Computed values

MACE-MPA-0 (machine-learned potential) predicts that tetragonal Cl4PdRb2 (P4/mmm, No. 123) (remark: without LO-TO splitting) has a highest-frequency Γ mode without LO–TO splitting of 313 cm-1.